First-principles data

We ran transition-state theory with Eckart tunneling on r²SCAN-D4//ωB97X-D3(BJ) on the gas-phase oxidative addition RhCp(CO) + H2S → RhHCp(SH)(CO) (remark: the same calculation in ωB97M-V missed its lab check on rates; in ωB97M-V at 300 °C it's limited by collisions, so only an upper bound; overstated, as the saddle lies below the reactants; may be far slower at low pressure) and found that its log₁₀ of the second-order rate constant (cm³ molecule⁻¹ s⁻¹) in the infinite-pressure limit at 100 °C is -9.4, its log₁₀ of the second-order rate constant (cm³ molecule⁻¹ s⁻¹) in the infinite-pressure limit at 200 °C is -9.3, its log₁₀ of the second-order rate constant (cm³ molecule⁻¹ s⁻¹) in the infinite-pressure limit at 300 °C is -9.3 and its log₁₀ of the second-order rate constant (cm³ molecule⁻¹ s⁻¹) in the infinite-pressure limit at 400 °C is -9.3.